Calculated properties

When a sheet of SnSe (stannous selenide) (ε_biax = +2% in plane) is calculated with GGA-PBEsol, the ionization potential (IP) is 4.50 eV. When Li4TaBiNb2O12 in R3 (+3% uniaxial strain parallel to [0001]) is calculated with r2SCAN+D3(BJ), the average volume per atom is 10.8 A^3/atom. When a sheet of Ge4SSeTe2 is calculated with rev-vdW-DF2 (remark: doubtful), the me* is 0.40 m₀. When SrCaZr2O6 in P4/mmm is calculated with SevenNet-l3i5 (machine-learned potential), the formation energy is -3.12 eV atom⁻¹. When Ba2YTaF12 in C222 (+2% uniaxial strain parallel to [010]) is calculated with AM05 (remark: doubtful), the directionally averaged hole effective mass (harmonic mean) is 5.404 m₀. Experimentally, ZnS0.5Te0.5 (alloy) has a band gap of 2.36 eV. When Zn2STe in P3m1 is calculated with GLLB-SC, the computed electronic band gap is 0.82 eV. We ran spline MEAM (force field) on Ta in Im-3m (+1% biaxial strain in the (001) plane) and found that its strain-induced change in total energy is 2.944 meV/atom and its average in-plane normal stress (+ tensile, − compressive) is 2.511 GPa. Experimentally, unstrained CoAs2 (P21/c) has a band gap of 0.35 eV (thermal gap, approximate). We ran r2SCAN+rVV10 on monoclinic cobalt diarsenide (strained +4.5% in shear between [010] and [001]) and found that its computed electronic band gap is 0.21 eV. We ran GGA-PBEsol on SnC (tin monocarbide) in R3m and found that its formation energy is 0.75 eV atom⁻¹. When Mo3ReS8 in P-6m2 (under biaxial strain of +0.8% in the (0001) plane) is calculated with PBE+D3(BJ), the a-axis lattice constant is 3.171 Å, the c-axis length is 23.91 Å, the calculated density is 5.826 g/cm^3, the average nearest-neighbor distance ⟨dNN⟩ is 2.402 Å, the shortest bond length from S to its first coordination sphere is 2.394 Å and the distance from S to its farthest first-shell neighbor is 2.405 Å. We ran GFN1-xTB (tight binding) on Ge2Si in C2/m (at 4 GPa) and found that its lowest Γ-point phonon frequency excluding acoustic modes (imaginary reported as negative) is 63.49 cm-1. When HfWSi2 in P4/mmm is calculated with PET-OMAD-S (machine-learned potential) (remark: without LO-TO splitting), the ω_max(Γ) is 325 cm-1. When TiMoAl4 in Amm2 is calculated with PW91, the computed electronic band gap is 0.00 eV. When BaSrZr2O6 in P4/mmm (with the lattice vectors of BaSrTi2O6) is calculated with GGA-PBEsol, the computed direct gap Eg,dir is 3.376 eV. We ran PET-OMAD-S (machine-learned potential) on Ga2PAs in P3m1 (with the lattice vectors of In2PAs) and found that its lowest Γ-point phonon frequency excluding acoustic modes (imaginary reported as negative) is 72.78 cm-1. When NbP (niobium monophosphide) in I41md (at 6 GPa) is calculated with GGA-PBEsol, the change in cell volume is -2.751 %.